First-principles data

| formula | space group | system | functional | density of states within about 0.4 eV of the Fermi energy [states/eV per atom] |
|---|---|---|---|---|
| CaMgLa₂Ga₈ | P-4m2 | 1/1 superlattice | r²SCAN+SOC | 0.521 |